* AlLiK₂P₂ [Ibam]: HSEsol net spin moment 0.0 μ_B/atom
* Ba5Re2N8 [P-4]: PBE mean atomic volume 22 Å³ per atom
* TcAg₂I₆ [P3̄1m]: r2SCAN+rVV10 E_form -0.2 eV/atom
* Ir₃Lu₂Ge [P6₃/mmc]: r²SCAN ρ 16.10 g/cc, atomization energy per atom 6.58 eV/atom, density of states at the Fermi level 0.492 per eV per atom
* WScGdO₆ [P321]: r2SCAN+U E_form -3.2 eV/atom
* IrSiB₂P₅ [P1]: PBE mean atomic volume 14 Å³ per atom
* CsZn4P3 [R-3m]: r2SCAN+rVV10 ρ 4.80 g/cc, formation energy with respect to competing phases 31 meV atom⁻¹, atomization energy per atom 2.65 eV/atom
* PdFe₃Sm₄O₁₂ [P2₁/c]: r²SCAN E_form -2.6 eV/atom
* Rb₄MoO₆ [C2]: r²SCAN ρ 3.57 g/cc, formation energy with respect to competing phases 54 meV atom⁻¹, atomization energy per atom 4.14 eV/atom
* Cr₃NiLiS₆ [R3]: r²SCAN (remark: the magnetic order is undecided) maximum local magnetic moment 2.72 μB, magnetisation μ_0M 0.07 T, energy of the lowest non-ferromagnetic order relative to the ferromagnetic state -42.1 meV per magnetic atom
* C₃S₂Cl₄ [Cmcm]: r2SCAN+rVV10 mean atomic volume 22 Å³ per atom
* Ni2In-type NiMnSi: r2SCAN+rVV10 mean atomic volume 12 Å³ per atom